{"compound": "tetragonal Nd2OsO5", "space_group": "I4/m, no. 87", "method": "DFT-r2SCAN", "hole mass (in the ab plane) [m_e]": 5.3, "hole mass (along c) [m_e]": 5.4}
{"compound": "monoclinic lithium triflate", "space_group": "P21/c, no. 14", "method": "r2SCAN+rVV10", "shear modulus [GPa]": 7.5, "Young's modulus [GPa]": 19.7, "Poisson ratio": 0.31, "density [g/cm³]": 2.24, "hydrostatic bulk modulus [GPa]": 17.2, "universal anisotropy index": 0.66}
{"compound": "monoclinic manganese metavanadate", "space_group": "C2/c, no. 15", "method": "r2SCAN+U", "bulk over shear modulus": 1.91, "longitudinal sound speed [km/s]": 5.26, "transverse sound speed [km/s]": 2.92, "mean sound speed [km/s]": 3.25, "Debye temperature [K]": 401, "minimum lattice thermal conductivity [W/(m K)]": 1.1}
{"compound": "tetragonal LuBiO4", "space_group": "I41/a, no. 88", "method": "DFT-HSE06", "calculated band gap [eV]": 2.2}